DFT results

Calculations on HfZr2TiS4O4 (C2) with r2SCAN meta-GGA (remark: doubtful: the cell and its end members may not have kept one structure) yield a ΔE_mix vs. C222 HfZr2TiO8 and C222 HfZr2TiS8 of 204.8 meV per atom.